DFT results

Formula & Symmetry & System & Method & Remark & Computed band-gap energy [eV] & observed \\
\hline
Al₅CuRu₄ & P4/m, tetragonal & - & DFT-HSE06 & - & 0.00 & - \\
MgNi₂Pd₂Pt₄ & Imm2, orthorhombic & - & DFT-HSE06 & - & 0.00 & - \\
ILaTl & P3̄m1, trigonal & ultrathin sheet, 2 layers & rVV10 & - & 0.43 & - \\
Bi5SbSe2Te7 & Cm & sheet, 2 layers & r2SCAN+D3(BJ) & - & 0.74 & - \\
Be₄Bi₃P₄SbSn₄ & P1, triclinic & - & SCAN+rVV10 & doubtful: the gap is so narrow that the bands may be crossed or inverted & 0.02 & - \\
Al₂NiPd₃Zr₂ & P3m1, trigonal & (112̄0) facet, 10.5 Å film & DFT-PBEsol & - & 0.00 & - \\
Rb2KCoH6 & Fm-3m & (110) surface, 5.9 Å film & HISS & - & 3.64 & - \\
CaTiF6 & C2/m & - & DFT-HSE06 & - & 7.13 & - \\
BrClHTl & Cm, monoclinic & (010) facet, 15.0 Å film & HISS & - & 4.68 & - \\
CoTi & Pnma, orthorhombic & (100) facet, 10.4 Å film & HISS & - & 0.00 & bulk CoTi (Pm-3m): band gap = 0 eV (a metal, no gap) \\
Sc3Ag3Te2Se4 & C2/m & - & PBE0 & - & 1.92 & - \\
MgNbTi₂ & P4/mmm, tetragonal & (110) facet, 4.7 Å film & DFT-HSE06 & - & 0.00 & - \\